Simulation summary

[B3LYP-D4/C-PCM] second transition state in the aqueous cleavage of the Si-O bond of SiH(CH3)2-OSiH3 (a cluster model of a silylated oxide or low-k film) by F⁻, 3 further explicit waters, etchant at 1 mol/L, associative path; at this point: Si-O breaks: internuclear distance of the scissile Si–O bond to the leaving group = 2.847 Å, imaginary-mode frequency ν_i (magnitude) = 42 cm^-1
[ωB97X-D3(BJ)] SiH(OCH3)3 + SiH4 → SiH2(OCH3)2 + SiH3OCH3 (gas-phase ligand exchange): first reactant's reacting Si–O bond length = 1.63 Å, Mayer bond index for the Si-O bond that reacts in the first reactant = 1.19, net charge on the Si atom in reactant 1 by Hirshfeld partitioning = 0.50 e, Si–H interatomic distance for the bond undergoing reaction in the second reactant = 1.48 Å, Mayer bond order of the reacting Si-H bond in the second reactant = 0.96, silicon partial charge in reactant 2 (Hirshfeld scheme) = 0.29 e
[B3LYP-D4/C-PCM] TS1 for Si–O bond cleavage in Si(OSiH3)F2-OSiH3 (SiO2 cluster model) by aqueous HF2⁻, 1 further explicit water, etchant at 1 mol/L, associative path; at this point: Si-F forms: internuclear distance of the scissile Si–O bond to the leaving group = 1.612 Å, imaginary-mode frequency ν_i (magnitude) = 152 cm^-1, forming Si–F bond distance = 2.280 Å, ∠(incoming group···central atom–leaving group) = 81 degrees
[B3LYP-D4/C-PCM] first transition state in the aqueous cleavage of the Si-O bond of Si(OH)3-OC(O)CH3 (a cluster model of deposited SiO2) by HF2⁻, 3 further explicit waters, etchant at 1 mol/L, associative path; at this point: Si-F forms and H transfer: internuclear distance of the scissile Si–O bond to the leaving group = 1.751 Å, imaginary-mode frequency ν_i (magnitude) = 172 cm^-1, forming Si–F bond distance = 2.135 Å, ∠(incoming group···central atom–leaving group) = 173 degrees
[B3LYP-D4/C-PCM] the second transition state in the aqueous cleavage of the Si-O bond of Si(NH2)(OH)2-OSiH3 (a cluster model of silicon oxynitride) by two HF, 3 further explicit waters, etchant at 1 mol/L, its parts already together, associative path; at this point: Si-F forms and 3 H transfers: internuclear distance of the scissile Si–O bond to the leaving group = 1.695 Å, imaginary-mode frequency ν_i (magnitude) = 218 cm^-1, forming Si–F bond distance = 2.191 Å, ∠(incoming group···central atom–leaving group) = 170 degrees
[B3LYP-D4/C-PCM] fourth transition state in the aqueous cleavage of the Si-O bond of Si(OH)3-OH by water (helped by NH3), 3 further explicit waters, etchant at 1 mol/L, associative path; at this point: Si-O breaks: internuclear distance of the scissile Si–O bond to the leaving group = 2.342 Å, imaginary-mode frequency ν_i (magnitude) = 158 cm^-1
[B3LYP-D4/C-PCM] intermediate in the aqueous cleavage of the Si-O bond of SiH2(SiH3)-OH (a cluster model of silicon) by water, 3 further explicit waters, in pure water, associative path; at this point: adduct: internuclear distance of the scissile Si–O bond to the leaving group = 1.854 Å
[B3LYP-D4/C-PCM] second transition state in the aqueous cleavage of the Si-O bond of Si(CH3)F2-OSiH3 (a cluster model of a low-k organosilicate) by water, 3 further explicit waters, in pure water, associative path; at this point: Si-O breaks and 3 H transfers: internuclear distance of the scissile Si–O bond to the leaving group = 1.811 Å, imaginary-mode frequency ν_i (magnitude) = 603 cm^-1
[B3LYP-D4/C-PCM] transition state in the aqueous cleavage of the Si-O bond of Si(SiH3)3-OH (a cluster model of silicon) by water (helped by H3PO4), 3 further explicit waters, etchant at 1 mol/L, direct path with no adduct; at this point: Si-O forms, Si-O breaks and 2 H transfers: internuclear distance of the scissile Si–O bond to the leaving group = 1.833 Å, imaginary-mode frequency ν_i (magnitude) = 305 cm^-1, forming Si–O bond distance = 2.480 Å, ∠(incoming group···central atom–leaving group) = 176 degrees
[B3LYP-D4/C-PCM] the first transition state in the aqueous cleavage of the Si-O bond of SiF3-OSiH3 (a cluster model of SiO2) by H3PO4, 1 further explicit water, etchant at 1 mol/L, associative path; at this point: Si-O forms: internuclear distance of the scissile Si–O bond to the leaving group = 1.600 Å, imaginary-mode frequency ν_i (magnitude) = 142 cm^-1, forming Si–O bond distance = 2.270 Å, ∠(incoming group···central atom–leaving group) = 82 degrees
[B3LYP-D4/C-PCM] TS1 for Si–O bond cleavage in SiF3-OSiH3 (SiO2 cluster model) by aqueous HF2⁻, 4 further explicit waters, etchant at 1 mol/L, associative path; at this point: Si-F forms and H transfer: internuclear distance of the scissile Si–O bond to the leaving group = 1.593 Å, imaginary-mode frequency ν_i (magnitude) = 97 cm^-1, forming Si–F bond distance = 2.365 Å, ∠(incoming group···central atom–leaving group) = 80 degrees
[B3LYP-D4/C-PCM] the second transition state in the aqueous cleavage of the Si-O bond of Si(OH)3-OSi(NH2)3 (a cluster model of silicon oxynitride) by HF, 3 further explicit waters, etchant at 1 mol/L, associative path; at this point: Si-O breaks: internuclear distance of the scissile Si–O bond to the leaving group = 2.386 Å, imaginary-mode frequency ν_i (magnitude) = 87 cm^-1
[B3LYP-D4/C-PCM] second intermediate along the reaction coordinate for Si–O cleavage by OH⁻ in water (SiO2 modeled as a SiF3-OSiH3 cluster), 6 further explicit waters, etchant at 1 mol/L, associative path; at this point: adduct: internuclear distance of the scissile Si–O bond to the leaving group = 1.763 Å
[B3LYP-D4/C-PCM] second intermediate in the aqueous cleavage of the Si-O bond of SiF3-OTi(OH)3 (a cluster model of a silicate of Ti) by HF, 3 further explicit waters, etchant at 1 mol/L, associative path; at this point: adduct: internuclear distance of the scissile Si–O bond to the leaving group = 1.661 Å
[B3LYP-D4/C-PCM] intermediate IM2 in the attack of HF on Si(OH)3-OSi(OH)3 (a molecular model of SiO2) leading to Si–O cleavage in water, 1 further explicit water, etchant at 1 mol/L, associative path; at this point: adduct: internuclear distance of the scissile Si–O bond to the leaving group = 1.648 Å, new Si–F bond length = 1.693 Å, ∠(new ligand–central atom–leaving group) = 95 degrees
[B3LYP-D4/C-PCM] 3rd TS for Si-O cleavage with HF2⁻(aq) as the etching species and the SiF3-OSiH3 cluster standing in for SiO2, no further explicit waters, etchant at 1 mol/L, associative path; at this point: Si-O breaks: internuclear distance of the scissile Si–O bond to the leaving group = 3.158 Å, imaginary-mode frequency ν_i (magnitude) = 58 cm^-1
[B3LYP-D4/C-PCM] the second intermediate in the aqueous cleavage of the Si-O bond of Si(OSiH3)F2-OSiH3 (a cluster model of SiO2) by F⁻, 6 further explicit waters, etchant at 1 mol/L, associative path; at this point: adduct: internuclear distance of the scissile Si–O bond to the leaving group = 1.748 Å
[B3LYP-D4/C-PCM] the third transition state in the aqueous cleavage of the Si-O bond of Si(OH)F2-OH by HF with HCl, 3 further explicit waters, etchant at 1 mol/L, its parts already together, associative path; at this point: Si-O breaks: internuclear distance of the scissile Si–O bond to the leaving group = 2.178 Å, imaginary-mode frequency ν_i (magnitude) = 140 cm^-1
[B3LYP-D4/C-PCM] second intermediate in the aqueous cleavage of the Si-O bond of Si(OSiH3)3-OH (a cluster model of SiO2) by water (helped by NH3), 3 further explicit waters, etchant at 1 mol/L, associative path; at this point: adduct: internuclear distance of the scissile Si–O bond to the leaving group = 1.693 Å
[B3LYP-D4/C-PCM] first transition state in the aqueous cleavage of the Si-O bond of SiF3-OAl(OH)3⁻ (a cluster model of a silicate of Al) by water (helped by H3PO4), 3 further explicit waters, etchant at 1 mol/L, associative path; at this point: Si-O forms and H transfer: internuclear distance of the scissile Si–O bond to the leaving group = 1.572 Å, imaginary-mode frequency ν_i (magnitude) = 178 cm^-1, forming Si–O bond distance = 2.169 Å, ∠(incoming group···central atom–leaving group) = 86 degrees
[B3LYP-D4/C-PCM] fifth transition state in the aqueous cleavage of the Si-O bond of SiF3-OSn(OH)3 (a cluster model of a silicate of Sn) by H3PO4, 3 further explicit waters, etchant at 1 mol/L, associative path; at this point: Si-O breaks: internuclear distance of the scissile Si–O bond to the leaving group = 2.388 Å, imaginary-mode frequency ν_i (magnitude) = 49 cm^-1
[ωB97X-D3(BJ)] Si(OCH3)(OH)3···H2O precursor complex on the gas-phase protolysis pathway to Si(OH)4 + CH3OH, multiplicity: singlet: Si–O distance (bond broken in the reaction) = 1.65 Å, Mayer bond index of the Si-O bond that the reaction cleaves = 1.09, H–O distance (bond broken in the reaction) = 0.97 Å, Mayer bond index of the H-O bond that the reaction cleaves = 0.97, r(Si–O) for the bond made in the reaction = 3.41 Å, bond order (Mayer) of the Si–O bond formed on going from reactants to products = 0.04
[B3LYP-D4/C-PCM] the first transition state in the aqueous cleavage of the Si-O bond of SiF3-OGa(OH)2(H2O) (a cluster model of a silicate of Ga) by HF, 3 further explicit waters, etchant at 1 mol/L, associative path; at this point: Si-F forms: internuclear distance of the scissile Si–O bond to the leaving group = 1.567 Å, imaginary-mode frequency ν_i (magnitude) = 87 cm^-1, forming Si–F bond distance = 2.506 Å, ∠(incoming group···central atom–leaving group) = 83 degrees